Relaxed structures from a DFT study of these cases:
- the reaction Hf(acnac)* + Cl* + Hacnac(g) → Hf(acnac)2* + HCl(g) (acnac = 4-iminopent-2-en-2-olate) at a top Hf atom (originally bonded to 4 O and 3 Cl) on chlorinated monoclinic HfO2(-111), with 9.2 Cl per nm²
- the reaction Hf(acnac)2* + 2 Cl* → Hf vacancy + HfCl2(acnac)2(g) (acnac = 4-iminopent-2-en-2-olate) at a top Hf atom (originally bonded to 4 O and 3 Cl) on chlorinated monoclinic HfO2(-111), with 9.2 Cl per nm²
- the reaction Hf* + 4 Cl* → Hf vacancy + HfCl4(g) at a top Hf atom (originally bonded to 4 O and 3 Cl) on chlorinated monoclinic HfO2(-111), with 9.2 Cl per nm²
- the reaction Hf* + 4 Cl* + 2 Hacnac(g) → Hf vacancy + HfCl2(acnac)2(g) + 2 HCl(g) (acnac = 4-iminopent-2-en-2-olate) at a top Hf atom (originally bonded to 4 O and 3 Cl) on chlorinated monoclinic HfO2(-111), with 9.2 Cl per nm²
- a top Hf atom (originally bonded to 4 O and 3 Cl) carrying 1 acnac (the surface has 1 Cl fewer; acnac = 4-iminopent-2-en-2-olate) on chlorinated monoclinic HfO2(-111), with 9.2 Cl per nm²
- a top Hf atom (originally bonded to 4 O and 3 Cl) carrying 2 acnac (the surface has 2 Cl fewer; acnac = 4-iminopent-2-en-2-olate) on chlorinated monoclinic HfO2(-111), with 9.2 Cl per nm²

They can include metastable forms and reference structures, such as a clean host or a free molecule. Learned potentials proposed many of the starting structures, and made any amorphous part.

A slab (C10Cl22H16Hf36N2O62), relaxed in r2SCAN+rVV10 with the first 42 atoms held:
148
Lattice="11.8704 0 0 -4.9449 11.0328 0 0 0 30" pbc="T T F"
Cl 4.511 2.11 6
Cl -1.092 5.788 6.001
Cl 5.171 9.465 6
Cl -0.351 2.509 6.469
Cl 5.913 6.187 6.468
Cl 0.31 9.863 6.469
Cl 7.944 3.608 6.684
Cl 2.34 7.286 6.684
Cl -3.265 10.963 6.684
Cl 7.888 0.628 6.99
Cl 2.283 4.305 6.99
Cl -3.322 7.982 6.99
O 10.39 0.469 8.192
Hf 9.594 2.335 8.177
O 4.785 4.146 8.191
Hf 3.989 6.012 8.177
O -0.821 7.824 8.192
Hf -1.616 9.69 8.177
Hf 3.752 2.41 8.281
Hf -1.853 6.087 8.281
Hf 4.413 9.765 8.281
O 4.139 0.48 8.472
O -1.466 4.158 8.473
O 4.799 7.835 8.473
Hf 6.124 0.074 8.667
Hf 0.519 3.752 8.666
Hf 6.784 7.429 8.666
O 1.78 2.051 8.759
O 8.045 5.729 8.76
O 2.44 9.406 8.759
Hf 0.452 0.42 8.874
Hf 6.717 4.098 8.874
Hf 1.112 7.775 8.874
O 5.896 2.092 9.122
O 0.29 5.77 9.121
O 6.556 9.447 9.121
O -0.585 2.196 9.509
O 5.681 5.873 9.509
O 0.076 9.551 9.509
O 8.383 2.891 9.671
O 2.777 6.569 9.671
O -2.828 10.246 9.671
O 3.768 2.904 10.395
O -1.865 6.591 10.395
O 4.445 10.273 10.411
O 1.008 3.854 10.738
O 6.629 0.203 10.755
O 7.279 7.547 10.756
O 0.232 0.282 10.998
O 6.494 3.966 10.967
O 0.881 7.647 10.992
Hf 5.438 2.026 11.291
Hf -0.183 5.703 11.27
Hf 6.107 9.374 11.302
O 4.852 7.754 11.43
O 4.205 0.407 11.502
O -1.417 4.084 11.482
Hf 5.962 5.967 11.542
Hf -0.266 2.307 11.629
Hf 0.4 9.661 11.635
Hf 8.533 3.453 11.666
Hf 2.91 7.182 11.709
Hf -2.682 10.828 11.684
O 9.674 1.676 11.824
O 4.049 5.372 11.81
O -1.548 9.05 11.81
Hf 8.411 0.063 11.985
Hf 2.825 3.749 11.986
Hf -2.77 7.446 11.998
O 1.764 1.827 12.311
O 7.956 5.502 12.316
O 2.442 9.201 12.261
O 7.253 1.954 12.511
O 1.589 5.576 12.457
O -3.963 9.279 12.544
O 4.542 2.878 12.893
O -1.106 6.539 12.901
O 5.15 10.114 12.957
O -0.183 2.767 13.646
O 0.486 10.031 13.651
O 8.874 3.6 13.778
O 3.029 7.28 13.769
O -2.347 10.973 13.781
Cl 5.722 6.573 13.993
O 2.529 3.762 14.101
O -3.228 7.324 14.126
O 3.049 11.01 14.089
Hf 1.465 1.682 14.42
Hf 7.856 5.328 14.375
Hf 2.192 9.02 14.44
Hf 1.844 5.718 14.517
O 0.208 0.067 14.633
Hf 7.613 1.999 14.618
Hf -3.45 9.36 14.65
O 6.497 3.857 14.715
O 5.71 1.39 14.947
O 9.695 1.549 14.955
Hf 4.533 3.187 15.019
O 0.023 5.087 15.011
O 0.868 7.506 14.957
O -1.492 8.935 14.965
Hf 5.111 10.658 14.971
Hf -1.126 6.933 15.05
Hf -0.7 10.917 15.104
Hf -1.369 3.528 15.161
O 3.256 1.688 15.361
O 9.472 5.316 15.503
O 3.682 9.309 15.854
Cl 6.661 8.553 16.093
Cl 3.543 5.385 16.259
Cl 0.456 2.595 16.639
Cl 0.955 9.911 16.73
Cl 8.453 3.007 16.893
Cl -2.624 10.547 16.882
Cl 10.304 0.059 17.523
Cl 5.064 2.907 17.451
Cl -1.112 7.106 17.499
H 6.315 5.528 18.013
O 4.686 7.71 18.026
Hf 3.506 9.354 17.967
H 6.638 0.456 18.484
H 1.106 7.913 18.46
N 2.11 7.815 18.613
C 6.131 6.084 18.939
C 4.792 6.73 18.857
N 7.439 0.04 18.952
H 0.929 5.207 18.998
H 6.906 6.847 19.028
C 2.384 6.719 19.308
H 7.291 2.789 19.502
C 3.694 6.259 19.55
H 6.191 5.377 19.764
C 1.249 5.875 19.803
O 4.386 9.423 19.852
C 7.789 0.784 19.987
H 0.387 6.482 20.076
H 5.952 1.875 20.154
H 3.816 5.378 20.163
C 7.025 2.044 20.256
H 1.556 5.26 20.647
C 4.624 10.316 20.748
C 8.861 0.462 20.841
H 6.663 9.917 21.135
H 7.243 2.444 21.243
H 9.102 1.151 21.638
C 5.727 9.981 21.698
H 5.547 8.994 22.129
H 5.834 10.718 22.49

A molecule (C10Cl2H16HfN2O2), relaxed in r2SCAN+rVV10:
33
C10Cl2H16HfN2O2
Hf -0.529 -1.062 0.4
Cl -2.522 -2.186 -0.341
Cl 0.128 -2.594 2.132
O -1.137 0.686 -0.486
C -1.831 1.74 -0.218
C -2.114 2.632 -1.382
C -2.279 2.034 1.051
C -2.032 1.219 2.179
C -2.575 1.692 3.496
N -1.377 0.082 2.112
H -2.667 2.068 -2.136
H -2.684 3.512 -1.097
H -1.172 2.938 -1.842
H -2.842 2.945 1.199
H -3.666 1.636 3.482
H -2.208 1.087 4.324
H -2.31 2.735 3.67
H -1.291 -0.367 3.017
O 1.358 -0.263 0.334
C 2.487 -0.44 -0.266
C 3.626 0.369 0.262
C 2.64 -1.31 -1.324
C 1.59 -2.095 -1.852
C 1.919 -2.981 -3.018
N 0.372 -2.088 -1.359
H 3.365 1.429 0.228
H 4.544 0.201 -0.296
H 3.786 0.115 1.312
H 3.614 -1.393 -1.784
H 2.592 -3.778 -2.693
H 1.026 -3.434 -3.445
H 2.441 -2.418 -3.793
H -0.251 -2.709 -1.864

A molecule (C10Cl2H16HfN2O2), relaxed in r2SCAN+rVV10:
33
C10Cl2H16HfN2O2
Hf -0.744 -1.469 0.197
Cl -2.85 -2.384 0.862
Cl 0.173 -3.452 -0.81
O -1.469 0.45 0.396
C -1.892 1.422 -0.333
C -2.321 2.644 0.412
C -1.962 1.351 -1.711
C -1.619 0.202 -2.456
C -1.852 0.251 -3.939
N -1.141 -0.895 -1.91
H -2.662 3.435 -0.253
H -3.123 2.376 1.102
H -1.49 3.009 1.018
H -2.338 2.209 -2.25
H -1.5 1.195 -4.356
H -1.359 -0.574 -4.451
H -2.924 0.19 -4.139
H -0.962 -1.622 -2.594
O 0.157 -1.507 2.014
C 1.261 -1.168 2.603
C 1.336 -1.514 4.053
C 2.289 -0.538 1.946
C 2.26 -0.2 0.567
C 3.49 0.453 0.006
N 1.231 -0.444 -0.202
H 1.203 -2.591 4.173
H 2.281 -1.211 4.499
H 0.511 -1.033 4.582
H 3.181 -0.292 2.505
H 4.33 -0.242 0.052
H 3.348 0.76 -1.029
H 3.764 1.326 0.601
H 1.393 -0.141 -1.157
